Calculated properties

Within harmonic transition-state theory on optB88-vdW//rev-vdW-DF2, the decomposition of chemisorbed or physisorbed AlClI₃ to surface-bound AlClI₂ and I on Al/Ir-terminated IrAl(110) (remark: the same calculation in rev-vdW-DF2 missed its lab check on barriers; the saddle has no imaginary mode on a rigid slab; further bonds break past the saddle) is found to have a log10 of the backward rate constant in site⁻¹ s⁻¹ at 300 °C and unit coverages of 7.1.
Within harmonic transition-state theory on RPBE//rev-vdW-DF2, the surface reaction SiH₃N(CH₃)₂* → SiH₂N(CH₃)₂* + H* on the Si-terminated IrSi(011) surface (axes b < a < c) (remark: it probably has a faster way to split; the saddle is mainly another motion than the bond's breaking) is found to have a log10 of the backward rate constant in site⁻¹ s⁻¹ at 300 °C and unit coverages of -0.6 and a common logarithm of the reaction probability per molecule striking the surface from the gas at 300 °C of -4.6.
Within harmonic transition-state theory on r2SCAN+rVV10//rev-vdW-DF2, the reaction Co(EtCp)2* → Co(cyclo[C(CHCH3)CHCHCHCH])(EtCp)* + H* on Co(0001) (remark: the same calculation in rev-vdW-DF2 missed its lab check on barriers; its magnetic state may differ from rev-vdW-DF2's) is found to have a log10 of the backward rate constant in site⁻¹ s⁻¹ at 300 °C and unit coverages of -2.3.
Within harmonic transition-state theory on optB88-vdW//rev-vdW-DF2, the reaction SiI* → I* + Si* on Si-terminated hexagonal MoSi2(10-11) (remark: the same calculation in rev-vdW-DF2 missed its lab check on barriers; the surface itself rearranges; the barrier may be too low, as DFT didn't follow the whole path) is found to have a log10 of the backward rate constant in site⁻¹ s⁻¹ at 300 °C and unit coverages of 6.4.
Within harmonic transition-state theory on RPBE//rev-vdW-DF2, the reaction TaBr5* + AlI3* → AlBrI3* + TaBr4* on Al-terminated Al3Ta(110) (remark: a bond is so stretched that an adsorbate may be little more than its pieces; further bonds break past the saddle) is found to have a log10 of the backward rate constant in site⁻¹ s⁻¹ at 300 °C and unit coverages of -0.7.
Within harmonic transition-state theory on r2SCAN+rVV10//rev-vdW-DF2, the surface reaction between Zn(C₂H₅)₂* and MoO₂F₂* giving Zn(C₂H₅)₂F* and MoO₂F* on molybdenum (110) (remark: the same calculation in rev-vdW-DF2 missed its lab check on barriers; a bond is so stretched that an adsorbate may be little more than its pieces; a lower path, on which other bonds change too, may exist; only an estimate, as no saddle converged) is found to have a log10 of the backward rate constant in site⁻¹ s⁻¹ at 300 °C and unit coverages of 5.7.
the reaction SiH2CH2CHCH2* → SiHCH2CHCH2* + H* on Co/Si-terminated CoSi2(110) was studied in harmonic transition-state theory on optB88-vdW//rev-vdW-DF2 (remark: the same calculation in rev-vdW-DF2 missed its lab check on barriers; the surface itself rearranges), where its log10 of the backward rate constant in site⁻¹ s⁻¹ at 300 °C and unit coverages equals 10.1.
the reaction Sc(cyclo[CCHCHCHCH])* → Sc* + cyclo[CCHCHCHCH]* on Al/Sc-terminated Al3Sc(111) precovered with 13.8 Al per nm² (1.16 nm² cell) was studied in harmonic transition-state theory on r2SCAN+rVV10//rev-vdW-DF2 (remark: the same calculation in rev-vdW-DF2 missed its lab check on clean surfaces' barriers; DFT didn't follow the whole path), where its log10 of the backward rate constant in site⁻¹ s⁻¹ at 300 °C and unit coverages equals 9.9.
the reaction CH3CH2OH* → CH3CHOH* + H* on Rh(111) precovered with 9.9 CO per nm² (1.01 nm² cell) was studied in harmonic transition-state theory on rev-vdW-DF2 (remark: this method missed its lab check on clean surfaces' barriers; includes a transfer of charge that depends on the cell, and is probably overstated; the barrier may be too high, as the path starts above the reactants' lowest state; the barrier may be too low, as DFT didn't follow the whole path), where its log10 of the backward rate constant in site⁻¹ s⁻¹ at 300 °C and unit coverages equals 6.7.
the reaction Ti(CH3CH(CH3)O)(CH3C(CH3)O)* → Ti(CH3CH(CH3)O)* + CH3C(CH3)O* on Al-terminated γ-TiAl(110) was studied in harmonic transition-state theory on RPBE//rev-vdW-DF2, where its log10 of the backward rate constant in site⁻¹ s⁻¹ at 300 °C and unit coverages equals 4.7.
the dissociation of Mo(HCl)(NH₂)Cl* into Mo(NH₂)Cl* and HCl* on Mo/N-terminated β-Mo₂N(001) was studied in harmonic transition-state theory on optB88-vdW//rev-vdW-DF2 (remark: the same calculation in rev-vdW-DF2 missed its lab check on barriers; the program warned about an electronic state; only an estimate, as no saddle converged), where its log10 of the backward rate constant in site⁻¹ s⁻¹ at 300 °C and unit coverages equals 10.6.
Within harmonic transition-state theory on RPBE//rev-vdW-DF2, the reaction Al(dmap)I2* → Al(dmap)I* + I* on Al/Ni-terminated NiAl(110) (dmap: 1-dimethylamino-2-propoxide) (remark: the barrier may be far too high, as the path may not begin at the reactant's lowest pose; the path may not begin at the reactant's pose; no saddle was found on the path) is found to have a log10 of the backward rate constant in site⁻¹ s⁻¹ at 300 °C and unit coverages of 4.3 and a common logarithm of the reaction probability per molecule striking the surface from the gas at 300 °C of -9.1.